First-principles data

low-density a-InGaZnO4 model with ρ = 5.24 g·cm⁻³, O atom (bonded to 2 Ga and 1 Zn; 3.18 Å from the defect) at interstitial H (charge -1; as H on metal; nearest metals Zn at 1.6 Å, Zn at 1.8 Å, Zn at 3.3 Å, Ga at 3.4 Å and Ga at 3.7 Å) by r2SCAN (remark: not checked against measurements; a learned potential made the glass; usually not the lowest form at this charge; without the cell's charged background, about 0.2 eV higher per unit of positive charge; with the core hole its sign may differ) -> initial-state oxygen 1s core-electron binding energy minus its mean value in the film without defects 0.37 eV, O 1s binding energy shift without final-state effects, relative to the same atom in the absence of the defect 0.07 eV